First-principles data

formula & symmetry & system & functional & result \\
\hline
InAlAsP & P3m1 & (11-20) surface, 6.2 Å film & DFT (r2SCAN) & average nearest-neighbor distance ⟨dNN⟩ 2.407 Å; geometric slab thickness excluding atomic radii 4.526 Å; smallest interatomic separation 2.302 Å \\
Ga₂AsCl & Pmn2₁ & (100)-oriented surface, 8.0 Å thick film & DFT (PBEsol) & average nearest-neighbor distance ⟨dNN⟩ 2.406 Å; geometric slab thickness excluding atomic radii 6.924 Å; smallest interatomic separation 2.335 Å \\
KSbO3 & R-3 & (11-20) surface, 8.2 Å film & DFT (PBE) & average nearest-neighbor distance ⟨dNN⟩ 2.111 Å; geometric slab thickness excluding atomic radii 8.150 Å; smallest interatomic separation 1.876 Å \\
Ca2AgSi & - & (010) film, about 8 Å thick (on the ordered crystal's own axes), with Au for the outermost Ag & DFT (PBE) & average nearest-neighbor distance ⟨dNN⟩ 2.794 Å; separation of the outermost nuclei along the surface normal 5.970 Å; nearest-neighbor distance between a substituted site and the rest of the film 2.434 Å \\